Simulation summary

When LuSc2InN4 in I4/mmm, No. 139 is calculated with r2SCAN meta-GGA (remark: doubtful: two programs disagree under PBEsol), the hole eff. mass (directional harmonic avg.) is 0.416 m_0. When Mg2ZnN2 in C2/m is calculated with DFT-LDA (remark: doubtful), the hole eff. mass (directional harmonic avg.) is 0.383 m_0. We ran r2SCAN meta-GGA on Mg2HgSeTe2 in Cm, No. 8 (remark: doubtful) and found that its hole eff. mass (directional harmonic avg.) is 0.624 m_0. When Mg2ZnCdSn2O8 in Imm2, No. 44 is calculated with r2SCAN meta-GGA (remark: doubtful), the hole eff. mass (directional harmonic avg.) is 1.831 m_0. When MgZn3TeS2Se in Amm2 is calculated with DFT-LDA, the hole eff. mass (directional harmonic avg.) is 0.335 m_0. We ran r2SCAN meta-GGA on Cs6OPo2 in P-3m1, No. 164 (remark: doubtful) and found that its hole eff. mass (directional harmonic avg.) is 1.287 m_0. We ran TASK on Ba2RhTaO6 in Fm-3m, No. 225 (remark: doubtful) and found that its hole eff. mass (directional harmonic avg.) is 2.226 m_0. When CsGaSe2 in C2/c, No. 15 is calculated with r2SCAN meta-GGA, the hole eff. mass (directional harmonic avg.) is 1.539 m_0. We ran GGA-PBEsol on Ca5OSe4 in I-4m2, No. 119 (remark: doubtful) and found that its hole eff. mass (directional harmonic avg.) is 2.836 m_0. When Hf2TiSe6 in C2/m, No. 12 is calculated with LAK, the hole eff. mass (directional harmonic avg.) is 0.252 m_0. When ZrVBr6 in P-31m, No. 162 is calculated with rVV10 (remark: doubtful), the hole eff. mass (directional harmonic avg.) is 8.710 m_0. When NbRuP in F-43m, No. 216 is calculated with OFR2, the hole eff. mass (directional harmonic avg.) is 0.615 m_0. We ran TASK on LiBeAs in P63/mmc and found that its hole eff. mass (directional harmonic avg.) is 0.365 m_0. When Ag2PtF6 in R-3, No. 148 is calculated with r2SCAN+SOC (remark: doubtful), the hole eff. mass (directional harmonic avg.) is 6.751 m_0. We ran r2SCAN+D3(BJ) on Y4S3O4 in Amm2, No. 38 and found that its hole eff. mass (directional harmonic avg.) is 0.898 m_0. When BaGa2SeSTe2 in Ama2, No. 40 is calculated with PBEsol+D3(BJ), the hole eff. mass (directional harmonic avg.) is 0.631 m_0. We ran TM on Sc3AlO6 in R-3, No. 148 and found that its hole eff. mass (directional harmonic avg.) is 2.017 m_0. We ran rVV10 on Al4SeS3H4 in P1 (remark: doubtful) and found that its hole eff. mass (directional harmonic avg.) is 2.254 m_0. We ran HSE06 hybrid DFT on AuCrO2 in Cmcm (remark: doubtful) and found that its hole eff. mass (directional harmonic avg.) is 0.708 m_0. We ran r2SCAN+D3(BJ) on Cd6TeS5 in Cm, No. 8 and found that its hole eff. mass (directional harmonic avg.) is 0.473 m_0. We ran GGA-PBEsol on Na4Br3Cl in Amm2, No. 38 and found that its hole eff. mass (directional harmonic avg.) is 2.110 m_0 and its largest normal-mode wavenumber at the simulation cell's Brillouin-zone center is 196.2 1/cm. We ran r2SCAN meta-GGA on Sc6InGaN8 in R3m and found that its hole eff. mass (directional harmonic avg.) is 0.694 m_0. When Sc2SnS4 in C2/m, No. 12 is calculated with r2SCAN meta-GGA, the hole eff. mass (directional harmonic avg.) is 0.547 m_0 and the largest normal-mode wavenumber at the simulation cell's Brillouin-zone center is 322.6 1/cm. We ran mTASK on K2CaZn2Te4 in C2/m, No. 12 (remark: doubtful) and found that its hole eff. mass (directional harmonic avg.) is 0.654 m_0.